Computed values

Crystal, Symmetry, Theory, Shear modulus [GPa], Young's modulus [GPa]
Cu6Nd2Ba4O13, "Pmmm, no. 47", r²SCAN, 55, 141